Simulation summary

We ran DFT-PBEsol on MnCoZn4 (P4/mmm) and found that its net moment is 0.42 μB per atom.

When GdGaAl3 (I4mm) is calculated with DFT-PBEsol, the net moment is 1.38 μB per atom.

When VFeBi (P63/mmc) is calculated with DFT-r2SCAN (remark: doubtful), the net moment is 0.98 μB per atom.

We ran SCAN on NaFeO6Br (P312) and found that its net moment is 0.22 μB per atom.

When Gd3ScO (Pm-3m) (under biaxial strain of -2.4% in the (001) plane) is calculated with DFT-PBEsol (remark: not the ground state), the net moment is 4.31 μB per atom.

When ZrFe4Au (F-43m) (under biaxial strain of -1.5% in the (001) plane) is calculated with DFT-PBEsol, the net moment is 1.23 μB per atom.

When VHgBr4 (C2/m) is calculated with TASK (remark: not the ground state), the net moment is 0.50 μB per atom.

When YMnAl2 (Cmcm) is calculated with optB86b-vdW, the net moment is 0.68 μB per atom.